First-principles data

r²SCAN run on MgCu5Zn7 (Imm2) finished: absorption of a small sphere in water (400 to 700 nm) = 11 μm²/μm³, absorption of a small sphere in water (700 to 1350 nm) = 2.2 μm²/μm³
r²SCAN run on BaZn2Ga3 (P6/mmm) finished: absorption of a small sphere in water (400 to 700 nm) = 11 μm²/μm³, absorption of a small sphere in water (700 to 1350 nm) = 3.7 μm²/μm³
r²SCAN run on TiMoAl2 (P4/mmm) finished: absorption of a small sphere in water (400 to 700 nm) = 15 μm²/μm³, absorption of a small sphere in water (700 to 1350 nm) = 5.1 μm²/μm³
r²SCAN run on La3MgAg4 (P4/mmm) finished: absorption of a small sphere in water (400 to 700 nm) = 26 μm²/μm³, absorption of a small sphere in water (700 to 1350 nm) = 6.0 μm²/μm³